{"compound": "Ca2HgI4", "space_group": "R-3m", "method": "PET-OMat-S (machine-learned potential)", "remark": "doubtful: it includes the strain energy of another functional's geometry", "ΔEf [eV atom⁻¹]": -1.49}
{"compound": "LaCu₂P₂", "space_group": "I4/mmm, no. 139", "method": "PBEsol", "ΔEf [eV atom⁻¹]": -0.80}
{"compound": "La₆RhCo₂", "space_group": "P3̄1m, no. 162", "method": "r2SCAN", "ΔEf [eV atom⁻¹]": -0.17}
{"compound": "RbLaSe₂", "space_group": "R3̄m, no. 166", "method": "HSE06", "ΔEf [eV atom⁻¹]": -2.02}
{"compound": "Cu2HPS4", "space_group": "P1", "method": "SG4", "ΔEf [eV atom⁻¹]": -0.22}
{"compound": "ordered Cs₀.₂₅Rb₀.₇₅SnBi", "space_group": "Cm, no. 8", "method": "PBEsol", "ΔEf [eV atom⁻¹]": -0.28}
{"compound": "IrSnSe", "space_group": "P21/c", "method": "PET-MAD-S 1.6 (machine-learned potential)", "ΔEf [eV atom⁻¹]": -0.42}
{"compound": "PbTe2", "space_group": "I4/mcm", "method": "r2SCAN", "ΔEf [eV atom⁻¹]": -0.28}
{"compound": "La₃Cu₂Zn₇", "space_group": "C2/m, no. 12", "method": "r2SCAN", "ΔEf [eV atom⁻¹]": -0.30}
{"compound": "Bi₃CuSiSe₇", "space_group": "P6₃, no. 173", "method": "MACE-MPA-0 (machine-learned potential)", "ΔEf [eV atom⁻¹]": -0.34}
{"compound": "Sc6Ge2PTe3", "space_group": "C2/m", "method": "PET-OMAD-S (machine-learned potential)", "ΔEf [eV atom⁻¹]": -1.22}
{"compound": "Sc₅RuAl₄", "space_group": "P4/mmm, no. 123", "method": "PBEsol", "ΔEf [eV atom⁻¹]": -0.52}